Simulation summary

yttrium palladium antimonide (YPd6Sb) [P4/mmm], -1.2% strain applied along the [001] axis by OFR2 → density of states within about 0.2 eV of the Fermi energy 0.420 states/eV per atom